Simulation summary

triclinic V5CuBiAg5Cs12Te24 in #1 was studied in r²SCAN+rVV10, where its density equals 5.08 g/cm³, its energy above competing phases equals 42 meV/atom and its cohesive energy equals 3.15 eV/atom.
cubic Ba3RaO4 in #221 was studied in DFT-LDA, where its density equals 7.07 g/cm³ and its energy above competing phases equals 21 meV/atom.
SrLa3MgCoO8 in Amm2 was studied in r²SCAN+U, where its density equals 6.29 g/cm³.
tetragonal WTaLiO6 in #102 was studied in r²SCAN, where its density equals 7.72 g/cm³, its energy above competing phases equals 34 meV/atom and its cohesive energy equals 6.48 eV/atom.
Within r²SCAN, trigonal Ru2SrO6 in #162 is found to have a density of 5.17 g/cm³, an energy above competing phases of -46 meV/atom and a cohesive energy of 5.16 eV/atom.
Within r²SCAN, TiCu4 in I4/m is found to have a density of 8.12 g/cm³, an energy above competing phases of 7 meV/atom and a states at Fermi level of 0.42 per eV per atom.
Within r²SCAN, rhombohedral IrOs3Si4 in #146 is found to have a density of 13.37 g/cm³, an energy above competing phases of 97 meV/atom, a cohesive energy of 6.64 eV/atom and a states at Fermi level of 0.42 per eV per atom.
Ca3Cd2As2Se2 in R-3m was studied in r²SCAN+rVV10, where its density equals 4.85 g/cm³, its energy above competing phases equals 12 meV/atom and its cohesive energy equals 3.75 eV/atom.
Within r²SCAN+D4, rhombohedral Sb2SeS2 in #166 is found to have a density of 5.04 g/cm³ and an energy above competing phases of 78 meV/atom.
Ac2O2S in P-3m1 was studied in r²SCAN, where its density equals 7.77 g/cm³, its energy above competing phases equals -117 meV/atom and its cohesive energy equals 6.54 eV/atom.
ZrZn3Al2 in P4/mmm was studied in r²SCAN, where its density equals 5.93 g/cm³, its energy above competing phases equals 37 meV/atom, its cohesive energy equals 3.19 eV/atom and its states at Fermi level equals 0.26 per eV per atom.
Within r²SCAN+rVV10, monoclinic Na4BC11(BH4)2 in #5 is found to have a density of 1.76 g/cm³, an energy above competing phases of 15 meV/atom, a cohesive energy of 5.09 eV/atom and a states at Fermi level of 0.08 per eV per atom.